compound & space group & system & method & remark & result \\
\hline
Hf$_{2}$ZnN & - & (11$\bar{2}$0) slab, thickness t ≈ 10 Å (ordered-cell indices), Mn substitution at the outermost Zn sites & r²SCAN & - & electronic density of states near the Fermi level (within about 0.2 eV) 0.557 states/eV per atom; spin polarization near the Fermi level -15.96 %; maximum site-projected spin moment 3.725 μ_B \\
trigonal Co$_{3}$PdNi$_{2}$ & P3m1 & - & HSE & doubtful: it includes the strain energy of another functional's geometry & formation energy 0.0 eV atom⁻¹ \\
orthorhombic Ag$_{6}$Ni$_{2}$RhAu$_{3}$ & Cmmm & - & GGA-PBEsol & - & volume 15 Å3/atom \\
rhombohedral Y$_{3}$Se$_{2}$ & R$\bar{3}$c & - & r²SCAN & - & volume 27 Å3/atom \\
monoclinic WMo$_{3}$Se$_{6}$Te$_{2}$ & Cm & Bi$_{Se}$ defect (site 1 of 3), sublattice concentration 1/12 & SevenNet-l3i5 (machine-learned potential) & doubtful: it includes the strain energy of another functional's geometry & ΔE$_{sub}$ 1.7 eV \\
BiSeI & Pnma & - & GGA-PBEsol & - & conduction-band effective mass 0.25 mₑ \\
orthorhombic tungsten diarsenide & Cmc2$_{1}$ & (010) surface, 5.9 Å thick film & HSE & - & calculated bandgap energy 0.0 eV \\
orthorhombic RbSr$_{2}$TaO$_{5}$ & Immm & (100) surface, 8.0 Å thick film & HSE12s & - & electron affinity 0.9 eV \\
orthorhombic YSc$_{2}$InN$_{4}$ & Cmmm & neutral O$_{i}$ defect, 32-atom simulation cell, with respect to the elemental phases & GGA-PBEsol & - & E$_{f}$ -0.1 eV \\
BaPtAl2 & Cmcm & - & PET-OMAD-S (machine-learned potential) & - & bulk modulus B 59 GPa \\
cubic Li$_{2}$MgIn & Fm$\bar{3}$m & (110) surface, 14.1 Å thick film & HSE & - & calculated bandgap energy 0.0 eV \\
triclinic Mg$_{10}$LaPd$_{2}$ & P$\bar{1}$ & - & r²SCAN & - & lattice parameter along the a axis 5.726 Å; b 7.436 Å; cell parameter along the c axis 7.794 Å \\